Relaxed structures from a DFT study of CHOH adsorbed on Ir(111) precovered with 2.5 Me-amd per nm²

They can include metastable forms and reference structures, such as a clean host or a free molecule. Learned potentials proposed many of the starting structures, and made any amorphous part.

A slab (C17H38Ir150N8O), relaxed in rev-vdW-DF2 with the first 100 atoms held:
214
Lattice="13.643 0 0 -6.8215 11.8152 0 0 0 30" pbc="T T F"
Ir 1.364 0.788 6
Ir 4.093 0.788 6
Ir 6.821 0.788 6
Ir 9.55 0.788 6
Ir 12.279 0.788 6
Ir 0 3.151 6
Ir 2.729 3.151 6
Ir 5.457 3.151 6
Ir 8.186 3.151 6
Ir 10.914 3.151 6
Ir -1.364 5.514 6
Ir 1.364 5.514 6
Ir 4.093 5.514 6
Ir 6.822 5.514 6
Ir 9.55 5.514 6
Ir -2.729 7.877 6
Ir 0 7.877 6
Ir 2.729 7.877 6
Ir 5.457 7.877 6
Ir 8.186 7.877 6
Ir -4.093 10.24 6
Ir -1.364 10.24 6
Ir 1.364 10.24 6
Ir 4.093 10.24 6
Ir 6.822 10.24 6
Ir 0 0 8.228
Ir 2.729 0 8.228
Ir 5.457 0 8.228
Ir 8.186 0 8.228
Ir 10.914 0 8.228
Ir -1.364 2.363 8.228
Ir 1.364 2.363 8.228
Ir 4.093 2.363 8.228
Ir 6.822 2.363 8.228
Ir 9.55 2.363 8.228
Ir -2.729 4.726 8.228
Ir 0 4.726 8.228
Ir 2.729 4.726 8.228
Ir 5.457 4.726 8.228
Ir 8.186 4.726 8.228
Ir -4.093 7.089 8.228
Ir -1.364 7.089 8.228
Ir 1.364 7.089 8.228
Ir 4.093 7.089 8.228
Ir 6.821 7.089 8.228
Ir -5.457 9.452 8.228
Ir -2.729 9.452 8.228
Ir 0 9.452 8.228
Ir 2.729 9.452 8.228
Ir 5.457 9.452 8.228
Ir 0 1.575 10.456
Ir 2.729 1.575 10.456
Ir 5.457 1.575 10.456
Ir 8.186 1.575 10.456
Ir 10.914 1.575 10.456
Ir -1.364 3.938 10.456
Ir 1.364 3.938 10.456
Ir 4.093 3.938 10.456
Ir 6.822 3.938 10.456
Ir 9.55 3.938 10.456
Ir -2.729 6.301 10.456
Ir 0 6.301 10.456
Ir 2.729 6.301 10.456
Ir 5.457 6.301 10.456
Ir 8.186 6.301 10.456
Ir -4.093 8.665 10.456
Ir -1.364 8.665 10.456
Ir 1.364 8.665 10.456
Ir 4.093 8.665 10.456
Ir 6.821 8.665 10.456
Ir -5.457 11.027 10.456
Ir -2.729 11.027 10.456
Ir 0 11.027 10.456
Ir 2.729 11.027 10.456
Ir 5.457 11.027 10.456
Ir 1.364 0.788 12.684
Ir 4.093 0.788 12.684
Ir 6.821 0.788 12.684
Ir 9.55 0.788 12.684
Ir 12.279 0.788 12.684
Ir 0 3.151 12.684
Ir 2.729 3.151 12.684
Ir 5.457 3.151 12.684
Ir 8.186 3.151 12.684
Ir 10.914 3.151 12.684
Ir -1.364 5.514 12.684
Ir 1.364 5.514 12.684
Ir 4.093 5.514 12.684
Ir 6.822 5.514 12.684
Ir 9.55 5.514 12.684
Ir -2.729 7.877 12.684
Ir 0 7.877 12.684
Ir 2.729 7.877 12.684
Ir 5.457 7.877 12.684
Ir 8.186 7.877 12.684
Ir -4.093 10.24 12.684
Ir -1.364 10.24 12.684
Ir 1.364 10.24 12.684
Ir 4.093 10.24 12.684
Ir 6.822 10.24 12.684
Ir 0 0.009 14.911
Ir 5.458 0.015 14.909
Ir 10.917 0.01 14.916
Ir 1.349 2.351 14.909
Ir 4.108 2.354 14.912
Ir 6.822 2.365 14.903
Ir 9.569 2.357 14.915
Ir 12.277 2.356 14.904
Ir -2.73 4.744 14.916
Ir 0.002 4.725 14.874
Ir 2.732 4.742 14.915
Ir 5.47 4.713 14.914
Ir 8.177 4.71 14.912
Ir -4.083 7.089 14.909
Ir -1.379 7.099 14.924
Ir 1.381 7.096 14.921
Ir 4.085 7.087 14.907
Ir 6.823 7.088 14.88
Ir -5.442 9.438 14.92
Ir -2.736 9.438 14.916
Ir -0.003 9.446 14.898
Ir 2.741 9.438 14.917
Ir 5.441 9.44 14.919
Ir -4.089 11.807 14.888
Ir 1.371 11.811 14.875
Ir 8.207 1.561 17.049
Ir -1.359 3.951 17.047
Ir 0 6.237 17.032
Ir 8.162 6.293 17.049
Ir 2.728 1.565 17.057
Ir 1.356 3.926 17.058
Ir 4.064 3.94 17.054
Ir 9.553 3.934 17.064
Ir 5.482 6.297 17.052
Ir 6.82 8.647 17.069
Ir -5.454 11.027 17.058
Ir -2.73 11.025 17.057
Ir 2.707 11.028 17.059
Ir 5.473 10.995 17.052
Ir 0.019 11.086 17.053
Ir -0.006 1.56 17.205
Ir 5.442 1.588 17.207
Ir 10.915 1.564 17.193
Ir 6.809 3.939 17.194
Ir -2.729 6.301 17.2
Ir 2.724 6.3 17.196
Ir -4.08 8.659 17.191
Ir -1.311 8.7 17.186
Ir 1.313 8.684 17.174
Ir 4.079 8.658 17.186
C 0.016 8.543 18.811
N 2.87 6.445 19.246
N -3.994 8.481 19.249
N 3.989 8.501 19.239
N -0.208 1.581 19.261
N 11.091 1.552 19.251
N 5.549 1.759 19.261
N 6.72 3.791 19.25
N -2.823 6.452 19.253
H -0.012 7.568 19.333
H 4.257 0.123 19.42
H 9.047 1.141 19.412
H 1.856 1.305 19.423
H 1.545 4.846 19.448
H -1.485 4.852 19.41
H 7.417 5.757 19.404
H -4.743 10.425 19.406
H 0.147 10.375 19.351
H 4.558 10.505 19.412
O 0.061 9.499 19.813
C 12.26 1.643 19.898
C 6.193 2.744 19.898
C -3.471 7.433 19.894
C 3.523 7.425 19.881
C 9.864 1.516 20.046
C 7.298 4.872 20.046
C 2.322 5.35 20.043
C -4.593 9.546 20.05
C 4.533 9.599 20.036
C 4.894 0.734 20.075
C 1.01 1.576 20.07
C -2.184 5.409 20.054
H 3.094 4.59 20.277
H 9.573 2.527 20.392
H 8.302 4.607 20.43
H 10.722 4.679 20.441
H 8.053 9.257 20.436
H 5.573 9.395 20.357
H 1.23 2.573 20.495
H 5.619 0.049 20.551
H 0.954 0.838 20.89
H 9.952 0.843 20.915
H 4.255 1.18 20.858
H 6.648 5.155 20.893
H -1.61 5.829 20.898
H -3.944 9.843 20.891
H 3.907 9.812 20.919
H 1.86 5.709 20.977
C 12.255 1.831 21.401
C 6.33 2.669 21.405
C 3.763 7.301 21.371
C -3.622 7.353 21.398
H 6.375 1.629 21.744
H -0.52 2.416 21.726
H 11.353 2.358 21.731
H 7.241 3.174 21.744
H 3.892 6.25 21.656
H -3.615 6.314 21.744
H 4.668 7.841 21.668
H 9.077 7.806 21.721
H 12.29 0.863 21.929
H 5.473 3.147 21.91
H -2.802 7.886 21.908
H 2.919 7.708 21.953

A slab (C17H38Ir150N8O), relaxed in rev-vdW-DF2 with the first 100 atoms held:
214
Lattice="13.643 0 0 -6.8215 11.8152 0 0 0 30" pbc="T T F"
Ir 1.364 0.788 6
Ir 4.093 0.788 6
Ir 6.821 0.788 6
Ir 9.55 0.788 6
Ir 12.279 0.788 6
Ir 0 3.151 6
Ir 2.729 3.151 6
Ir 5.457 3.151 6
Ir 8.186 3.151 6
Ir 10.914 3.151 6
Ir -1.364 5.514 6
Ir 1.364 5.514 6
Ir 4.093 5.514 6
Ir 6.822 5.514 6
Ir 9.55 5.514 6
Ir -2.729 7.877 6
Ir 0 7.877 6
Ir 2.729 7.877 6
Ir 5.457 7.877 6
Ir 8.186 7.877 6
Ir -4.093 10.24 6
Ir -1.364 10.24 6
Ir 1.364 10.24 6
Ir 4.093 10.24 6
Ir 6.822 10.24 6
Ir 0 0 8.228
Ir 2.729 0 8.228
Ir 5.457 0 8.228
Ir 8.186 0 8.228
Ir 10.914 0 8.228
Ir -1.364 2.363 8.228
Ir 1.364 2.363 8.228
Ir 4.093 2.363 8.228
Ir 6.822 2.363 8.228
Ir 9.55 2.363 8.228
Ir -2.729 4.726 8.228
Ir 0 4.726 8.228
Ir 2.729 4.726 8.228
Ir 5.457 4.726 8.228
Ir 8.186 4.726 8.228
Ir -4.093 7.089 8.228
Ir -1.364 7.089 8.228
Ir 1.364 7.089 8.228
Ir 4.093 7.089 8.228
Ir 6.821 7.089 8.228
Ir -5.457 9.452 8.228
Ir -2.729 9.452 8.228
Ir 0 9.452 8.228
Ir 2.729 9.452 8.228
Ir 5.457 9.452 8.228
Ir 0 1.575 10.456
Ir 2.729 1.575 10.456
Ir 5.457 1.575 10.456
Ir 8.186 1.575 10.456
Ir 10.914 1.575 10.456
Ir -1.364 3.938 10.456
Ir 1.364 3.938 10.456
Ir 4.093 3.938 10.456
Ir 6.822 3.938 10.456
Ir 9.55 3.938 10.456
Ir -2.729 6.301 10.456
Ir 0 6.301 10.456
Ir 2.729 6.301 10.456
Ir 5.457 6.301 10.456
Ir 8.186 6.301 10.456
Ir -4.093 8.665 10.456
Ir -1.364 8.665 10.456
Ir 1.364 8.665 10.456
Ir 4.093 8.665 10.456
Ir 6.821 8.665 10.456
Ir -5.457 11.027 10.456
Ir -2.729 11.027 10.456
Ir 0 11.027 10.456
Ir 2.729 11.027 10.456
Ir 5.457 11.027 10.456
Ir 1.364 0.788 12.684
Ir 4.093 0.788 12.684
Ir 6.821 0.788 12.684
Ir 9.55 0.788 12.684
Ir 12.279 0.788 12.684
Ir 0 3.151 12.684
Ir 2.729 3.151 12.684
Ir 5.457 3.151 12.684
Ir 8.186 3.151 12.684
Ir 10.914 3.151 12.684
Ir -1.364 5.514 12.684
Ir 1.364 5.514 12.684
Ir 4.093 5.514 12.684
Ir 6.822 5.514 12.684
Ir 9.55 5.514 12.684
Ir -2.729 7.877 12.684
Ir 0 7.877 12.684
Ir 2.729 7.877 12.684
Ir 5.457 7.877 12.684
Ir 8.186 7.877 12.684
Ir -4.093 10.24 12.684
Ir -1.364 10.24 12.684
Ir 1.364 10.24 12.684
Ir 4.093 10.24 12.684
Ir 6.822 10.24 12.684
Ir 4.112 2.346 14.915
Ir -1.362 2.384 14.898
Ir 1.365 2.361 14.882
Ir 6.811 2.35 14.902
Ir 9.558 2.383 14.902
Ir -0.011 4.717 14.898
Ir 2.733 4.727 14.876
Ir 5.458 4.723 14.882
Ir 8.19 4.723 14.911
Ir 10.912 4.711 14.934
Ir -1.363 7.101 14.917
Ir 1.366 7.093 14.884
Ir 4.1 7.112 14.92
Ir 6.835 7.075 14.92
Ir 9.542 7.072 14.907
Ir 2.746 9.447 14.91
Ir -5.458 9.454 14.874
Ir -2.721 9.45 14.907
Ir 5.454 9.451 14.905
Ir -4.077 11.807 14.919
Ir 1.351 11.803 14.901
Ir 4.111 11.813 14.912
Ir 6.804 11.811 14.916
Ir -0.019 9.468 14.954
Ir -1.38 11.803 14.965
Ir 8.214 1.592 17.034
Ir -4.133 8.648 17.039
Ir 6.841 8.663 17.049
Ir 2.726 11.054 17.044
Ir 0.025 1.584 17.06
Ir 2.707 1.589 17.059
Ir 10.918 1.58 17.052
Ir 1.391 3.933 17.078
Ir 6.781 3.939 17.051
Ir 4.079 3.958 17.062
Ir -2.715 6.32 17.055
Ir 0.031 6.31 17.055
Ir 2.725 6.285 17.066
Ir 5.45 6.282 17.068
Ir 1.373 8.645 17.055
Ir -5.475 11.018 17.056
Ir 5.469 1.587 17.195
Ir 9.533 3.946 17.195
Ir 8.179 6.302 17.193
Ir -1.368 8.66 17.192
Ir 4.084 8.671 17.197
Ir -2.779 10.993 17.191
Ir 5.447 11.031 17.205
Ir 0.046 11.073 17.191
Ir -1.339 3.943 17.306
N 9.265 4.014 19.247
C -1.199 4.117 19.191
N -1.596 8.73 19.24
N -2.87 10.694 19.236
N 0.123 11.344 19.239
N 5.665 1.492 19.25
H 0.667 3.902 19.334
N 8.316 6.15 19.253
N 4.194 8.817 19.253
N 5.328 10.87 19.259
H 12.829 1.026 19.425
H 2.848 7.227 19.43
H 1.064 9.488 19.428
H 3.05 0.752 19.461
H 10.38 2.26 19.477
H 4.245 3.013 19.459
H -0.183 7.208 19.485
H 7.979 8.199 19.474
H -2.074 4.325 19.831
C 6.419 0.581 19.878
C 8.652 5.022 19.884
C -2.393 9.61 19.858
C 4.831 9.802 19.897
H 8.691 2.1 19.968
C 5.077 2.579 20.033
C 9.558 2.787 19.984
O -0.117 4.049 19.955
C 7.818 7.272 20.045
C -1.043 7.631 20.026
C 3.59 7.75 20.05
C 0.958 10.42 20.002
C -3.698 11.616 20.006
C 12.673 0.151 20.072
H 1.98 10.825 20.149
H -4.732 11.231 20.112
H 5.804 3.395 20.208
H -1.779 6.813 20.154
H 6.729 7.185 20.226
H 4.337 6.994 20.36
H 6.829 11.719 20.524
H 11.971 0.439 20.874
H 3.074 8.141 20.943
H 3.543 0.003 21.006
H 4.675 2.228 20.997
H 9.863 2.978 21.026
H 8.345 7.366 21.009
H -0.693 7.964 21.018
H 0.517 10.17 20.982
C -2.795 9.347 21.295
C 6.711 0.749 21.357
C 8.303 4.869 21.352
C 5.002 9.709 21.399
H -2.824 8.27 21.496
H -3.792 9.751 21.5
H 7.737 0.436 21.588
H 8.043 3.83 21.581
H 7.442 5.491 21.615
H 6.601 1.79 21.673
H 5.064 8.664 21.724
H 5.918 10.217 21.721
H 4.157 10.176 21.934
H 6.031 0.138 21.975
H 9.142 5.155 22.008
H -2.093 9.801 22.015

A slab (C17H38Ir150N8O), relaxed in rev-vdW-DF2 with the first 100 atoms held:
214
Lattice="13.643 0 0 -6.8215 11.8152 0 0 0 30" pbc="T T F"
Ir 1.364 0.788 6
Ir 4.093 0.788 6
Ir 6.821 0.788 6
Ir 9.55 0.788 6
Ir 12.279 0.788 6
Ir 0 3.151 6
Ir 2.729 3.151 6
Ir 5.457 3.151 6
Ir 8.186 3.151 6
Ir 10.914 3.151 6
Ir -1.364 5.514 6
Ir 1.364 5.514 6
Ir 4.093 5.514 6
Ir 6.822 5.514 6
Ir 9.55 5.514 6
Ir -2.729 7.877 6
Ir 0 7.877 6
Ir 2.729 7.877 6
Ir 5.457 7.877 6
Ir 8.186 7.877 6
Ir -4.093 10.24 6
Ir -1.364 10.24 6
Ir 1.364 10.24 6
Ir 4.093 10.24 6
Ir 6.822 10.24 6
Ir 0 0 8.228
Ir 2.729 0 8.228
Ir 5.457 0 8.228
Ir 8.186 0 8.228
Ir 10.914 0 8.228
Ir -1.364 2.363 8.228
Ir 1.364 2.363 8.228
Ir 4.093 2.363 8.228
Ir 6.822 2.363 8.228
Ir 9.55 2.363 8.228
Ir -2.729 4.726 8.228
Ir 0 4.726 8.228
Ir 2.729 4.726 8.228
Ir 5.457 4.726 8.228
Ir 8.186 4.726 8.228
Ir -4.093 7.089 8.228
Ir -1.364 7.089 8.228
Ir 1.364 7.089 8.228
Ir 4.093 7.089 8.228
Ir 6.821 7.089 8.228
Ir -5.457 9.452 8.228
Ir -2.729 9.452 8.228
Ir 0 9.452 8.228
Ir 2.729 9.452 8.228
Ir 5.457 9.452 8.228
Ir 0 1.575 10.456
Ir 2.729 1.575 10.456
Ir 5.457 1.575 10.456
Ir 8.186 1.575 10.456
Ir 10.914 1.575 10.456
Ir -1.364 3.938 10.456
Ir 1.364 3.938 10.456
Ir 4.093 3.938 10.456
Ir 6.822 3.938 10.456
Ir 9.55 3.938 10.456
Ir -2.729 6.301 10.456
Ir 0 6.301 10.456
Ir 2.729 6.301 10.456
Ir 5.457 6.301 10.456
Ir 8.186 6.301 10.456
Ir -4.093 8.665 10.456
Ir -1.364 8.665 10.456
Ir 1.364 8.665 10.456
Ir 4.093 8.665 10.456
Ir 6.821 8.665 10.456
Ir -5.457 11.027 10.456
Ir -2.729 11.027 10.456
Ir 0 11.027 10.456
Ir 2.729 11.027 10.456
Ir 5.457 11.027 10.456
Ir 1.364 0.788 12.684
Ir 4.093 0.788 12.684
Ir 6.821 0.788 12.684
Ir 9.55 0.788 12.684
Ir 12.279 0.788 12.684
Ir 0 3.151 12.684
Ir 2.729 3.151 12.684
Ir 5.457 3.151 12.684
Ir 8.186 3.151 12.684
Ir 10.914 3.151 12.684
Ir -1.364 5.514 12.684
Ir 1.364 5.514 12.684
Ir 4.093 5.514 12.684
Ir 6.822 5.514 12.684
Ir 9.55 5.514 12.684
Ir -2.729 7.877 12.684
Ir 0 7.877 12.684
Ir 2.729 7.877 12.684
Ir 5.457 7.877 12.684
Ir 8.186 7.877 12.684
Ir -4.093 10.24 12.684
Ir -1.364 10.24 12.684
Ir 1.364 10.24 12.684
Ir 4.093 10.24 12.684
Ir 6.822 10.24 12.684
Ir 0.004 0.006 14.895
Ir 2.722 0.023 14.919
Ir 5.459 0.002 14.88
Ir 8.19 0.015 14.916
Ir 10.918 0 14.88
Ir -1.353 2.356 14.899
Ir 1.351 2.356 14.946
Ir 4.078 2.358 14.908
Ir 6.839 2.355 14.91
Ir 9.556 2.363 14.913
Ir 0.016 4.707 14.915
Ir 2.718 4.713 14.911
Ir 5.459 4.744 14.906
Ir 8.209 4.716 14.911
Ir 10.906 4.714 14.914
Ir -4.089 7.108 14.909
Ir -1.363 7.104 14.908
Ir 1.365 7.086 14.881
Ir 4.097 7.085 14.908
Ir 6.807 7.08 14.914
Ir -5.44 9.447 14.916
Ir -0.014 9.445 14.916
Ir 2.742 9.441 14.914
Ir 5.444 9.44 14.907
Ir -2.731 9.454 14.909
Ir 6.801 3.944 17.045
Ir 4.126 3.955 17.048
Ir -2.712 11.057 17.05
Ir 10.924 1.544 17.056
Ir 5.458 1.572 17.061
Ir -1.364 3.941 17.062
Ir -2.719 6.274 17.051
Ir -0.002 6.305 17.056
Ir 2.7 6.304 17.053
Ir 8.191 6.302 17.051
Ir 1.368 8.658 17.059
Ir 6.842 8.684 17.051
Ir -5.457 11.017 17.065
Ir -0.009 11.027 17.063
Ir 2.729 11.026 17.058
Ir 5.446 11.011 17.059
Ir 2.74 1.591 17.195
Ir 8.179 1.578 17.202
Ir 9.547 3.936 17.193
Ir 1.377 3.954 17.198
Ir 5.465 6.311 17.195
Ir -4.089 8.659 17.194
Ir -1.365 8.661 17.205
Ir 4.091 8.662 17.203
Ir -0.047 1.542 17.311
C -0.231 1.431 19.194
N 9.485 3.772 19.246
N 1.634 3.877 19.25
N 5.375 6.453 19.249
N 2.734 1.809 19.25
N 8.294 1.755 19.254
N 4.215 8.489 19.259
N -3.911 8.648 19.252
N -1.568 8.665 19.26
H 6.514 11.373 19.307
H 6.893 0.221 19.45
H 6.764 4.899 19.415
H 10.16 5.741 19.433
H 7.69 8.229 19.415
H 0.483 8.312 19.434
H 3.552 10.461 19.44
H 0.31 5.473 19.489
H -3.563 11.618 19.474
H -0.276 2.319 19.847
O 13.325 0.336 19.945
C 8.988 2.708 19.888
C 2.333 2.921 19.877
C 4.722 7.426 19.896
C -2.742 8.74 19.898
C 10.128 4.82 20.035
C 1.152 5.014 20.03
C 6.001 5.391 20.037
C 3.321 0.737 20.052
C 7.657 0.72 20.065
H 1.929 5.796 20.142
C 8.508 8.599 20.051
C -0.35 8.652 20.067
C 3.64 9.562 20.068
H 4.391 0.919 20.266
H -2.468 4.56 20.288
H 5.27 4.614 20.332
H 2.625 9.307 20.426
H -5.429 9.601 20.418
H -0.09 9.662 20.438
H 1.557 11.761 20.387
H 6.503 5.786 20.937
H 8.606 7.912 20.91
H -0.432 7.962 20.925
H 4.278 9.816 20.931
H 2.773 0.591 20.999
H 7.157 1.143 20.954
H 0.791 4.707 21.027
H 9.57 5.039 20.962
C 2.696 3.108 21.336
C 9.239 2.567 21.375
C 4.536 7.318 21.396
C -2.746 8.952 21.398
H 3.635 2.595 21.568
H 10.2 3.016 21.649
H 2.826 4.171 21.57
H 9.269 1.512 21.666
H 4.514 6.27 21.714
H 3.593 7.783 21.705
H -3.647 9.488 21.715
H -1.878 9.542 21.71
H 5.351 7.82 21.945
H -2.714 7.994 21.945
H 1.919 2.707 22.009
H 8.454 3.061 21.974

A slab (C17H38Ir150N8O), relaxed in rev-vdW-DF2 with the first 100 atoms held:
214
Lattice="13.643 0 0 -6.8215 11.8152 0 0 0 30" pbc="T T F"
Ir 1.364 0.788 6
Ir 4.093 0.788 6
Ir 6.821 0.788 6
Ir 9.55 0.788 6
Ir 12.279 0.788 6
Ir 0 3.151 6
Ir 2.729 3.151 6
Ir 5.457 3.151 6
Ir 8.186 3.151 6
Ir 10.914 3.151 6
Ir -1.364 5.514 6
Ir 1.364 5.514 6
Ir 4.093 5.514 6
Ir 6.822 5.514 6
Ir 9.55 5.514 6
Ir -2.729 7.877 6
Ir 0 7.877 6
Ir 2.729 7.877 6
Ir 5.457 7.877 6
Ir 8.186 7.877 6
Ir -4.093 10.24 6
Ir -1.364 10.24 6
Ir 1.364 10.24 6
Ir 4.093 10.24 6
Ir 6.822 10.24 6
Ir 0 0 8.228
Ir 2.729 0 8.228
Ir 5.457 0 8.228
Ir 8.186 0 8.228
Ir 10.914 0 8.228
Ir -1.364 2.363 8.228
Ir 1.364 2.363 8.228
Ir 4.093 2.363 8.228
Ir 6.822 2.363 8.228
Ir 9.55 2.363 8.228
Ir -2.729 4.726 8.228
Ir 0 4.726 8.228
Ir 2.729 4.726 8.228
Ir 5.457 4.726 8.228
Ir 8.186 4.726 8.228
Ir -4.093 7.089 8.228
Ir -1.364 7.089 8.228
Ir 1.364 7.089 8.228
Ir 4.093 7.089 8.228
Ir 6.821 7.089 8.228
Ir -5.457 9.452 8.228
Ir -2.729 9.452 8.228
Ir 0 9.452 8.228
Ir 2.729 9.452 8.228
Ir 5.457 9.452 8.228
Ir 0 1.575 10.456
Ir 2.729 1.575 10.456
Ir 5.457 1.575 10.456
Ir 8.186 1.575 10.456
Ir 10.914 1.575 10.456
Ir -1.364 3.938 10.456
Ir 1.364 3.938 10.456
Ir 4.093 3.938 10.456
Ir 6.822 3.938 10.456
Ir 9.55 3.938 10.456
Ir -2.729 6.301 10.456
Ir 0 6.301 10.456
Ir 2.729 6.301 10.456
Ir 5.457 6.301 10.456
Ir 8.186 6.301 10.456
Ir -4.093 8.665 10.456
Ir -1.364 8.665 10.456
Ir 1.364 8.665 10.456
Ir 4.093 8.665 10.456
Ir 6.821 8.665 10.456
Ir -5.457 11.027 10.456
Ir -2.729 11.027 10.456
Ir 0 11.027 10.456
Ir 2.729 11.027 10.456
Ir 5.457 11.027 10.456
Ir 1.364 0.788 12.684
Ir 4.093 0.788 12.684
Ir 6.821 0.788 12.684
Ir 9.55 0.788 12.684
Ir 12.279 0.788 12.684
Ir 0 3.151 12.684
Ir 2.729 3.151 12.684
Ir 5.457 3.151 12.684
Ir 8.186 3.151 12.684
Ir 10.914 3.151 12.684
Ir -1.364 5.514 12.684
Ir 1.364 5.514 12.684
Ir 4.093 5.514 12.684
Ir 6.822 5.514 12.684
Ir 9.55 5.514 12.684
Ir -2.729 7.877 12.684
Ir 0 7.877 12.684
Ir 2.729 7.877 12.684
Ir 5.457 7.877 12.684
Ir 8.186 7.877 12.684
Ir -4.093 10.24 12.684
Ir -1.364 10.24 12.684
Ir 1.364 10.24 12.684
Ir 4.093 10.24 12.684
Ir 6.822 10.24 12.684
Ir 5.456 0.019 14.907
Ir 1.366 2.36 14.882
Ir 4.093 2.36 14.909
Ir 6.809 2.352 14.911
Ir 9.55 2.387 14.918
Ir 12.279 2.359 14.877
Ir 0.004 4.749 14.909
Ir 2.742 4.719 14.918
Ir 5.443 4.717 14.913
Ir 8.184 4.729 14.907
Ir 10.897 4.722 14.915
Ir -1.347 7.082 14.913
Ir 1.369 7.09 14.912
Ir 4.091 7.106 14.896
Ir 6.834 7.081 14.911
Ir 9.532 7.098 14.947
Ir -5.457 9.45 14.919
Ir -2.741 9.441 14.906
Ir 0.02 9.444 14.911
Ir 2.731 9.43 14.943
Ir 5.447 9.449 14.899
Ir -6.804 11.801 14.914
Ir -4.106 11.802 14.912
Ir 1.371 11.812 14.886
Ir 4.092 11.809 14.876
Ir 6.822 3.93 17.04
Ir -2.707 6.305 17.048
Ir -1.371 8.692 17.045
Ir 6.8 8.659 17.048
Ir 0.006 11.039 17.049
Ir -0.01 1.593 17.064
Ir 2.693 1.569 17.058
Ir 8.196 1.56 17.065
Ir 10.926 1.558 17.063
Ir -1.353 3.915 17.053
Ir 1.353 3.916 17.065
Ir 2.745 6.283 17.051
Ir 5.447 6.296 17.053
Ir -2.701 11.047 17.051
Ir 5.448 11.044 17.072
Ir 2.742 11.057 17.067
Ir 5.463 1.582 17.2
Ir 4.091 3.933 17.189
Ir 9.559 3.937 17.19
Ir -0.006 6.302 17.191
Ir 8.184 6.286 17.19
Ir -4.076 8.695 17.188
Ir 1.334 8.665 17.201
Ir -5.451 11.027 17.195
Ir 4.102 8.659 17.316
N 4.147 3.763 19.246
N 9.421 4.083 19.247
N 8.105 6.019 19.236
N 0.073 6.434 19.249
C 4.288 8.637 19.2
N -4.01 8.928 19.239
N 5.346 1.755 19.253
N 1.154 8.516 19.27
H 5.333 10.191 19.336
N -5.312 10.873 19.257
H -1.218 4.796 19.378
H 3.336 5.678 19.41
H -3.074 7.07 19.433
H 1.777 10.508 19.427
H 6.796 0.276 19.451
H 0.047 0.534 19.478
H 10.93 2.66 19.498
H 7.22 7.896 19.469
H 3.836 7.865 19.848
C 4.647 2.7 19.888
C 8.609 4.949 19.864
C 0.646 7.449 19.904
C -4.53 9.984 19.879
C 5.982 0.708 20.047
C 10.052 3.034 20.045
C 3.454 4.778 20.034
C -0.544 5.367 20.035
C 7.266 6.935 20
C -3.157 8.014 19.993
O 4.949 9.503 19.965
C 0.88 0.109 20.056
H 6.227 6.558 20.083
H -2.131 8.418 20.103
C 1.487 9.684 20.092
H 9.375 2.171 20.193
H 1.582 0.939 20.267
H 2.437 4.448 20.319
H -1.546 11.702 20.281
H 0.204 4.654 20.43
H 0.619 10.01 20.692
H 2.336 9.503 20.773
H 4.018 5.055 20.942
H -1.144 5.765 20.872
H 6.416 1.1 20.982
H 10.391 3.411 21.024
H 7.667 7.122 21.011
H -3.572 7.785 20.989
H -6.348 11.53 21.002
C 8.212 4.691 21.304
C -4.194 10.187 21.342
C 4.389 2.556 21.374
C 0.713 7.393 21.416
H 8.271 3.623 21.538
H 7.179 5.017 21.476
H -3.16 9.883 21.543
H 3.409 2.972 21.637
H -4.296 11.238 21.629
H 4.397 1.503 21.673
H 0.83 6.361 21.764
H 1.554 7.979 21.8
H -0.207 7.796 21.874
H 5.148 3.083 21.976
H 8.856 5.231 22.018
H -4.852 9.592 21.998
